Calculated properties

CaSn4Te5 [#71] by r²SCAN+SOC (remark: The undoped crystal's own electrons and holes change the coefficient by 10 μV/K or more up to 10¹⁸ per cm³ at 600 K and up to 10¹⁹ at 900 K, and the second set's often at heavier doping and lower temperature too. Those values hang on the gap, and on giving electrons and holes the same relaxation time. r2SCAN usually makes a gap too narrow. HSE06 gives these bands a gap of 0.40 eV) => undoped Seebeck coefficient at 300 K in the density-of-states scattering model 278 μV/K, undoped Seebeck coefficient at 600 K in the density-of-states scattering model 195 μV/K, undoped Seebeck coefficient at 900 K in the density-of-states scattering model 136 μV/K